crystal	symmetry	method	mean electronic relative permittivity	long-wavelength refractive index (mean over directions)
Cs2SiP2	Ibam	r2SCAN	5.096	2.257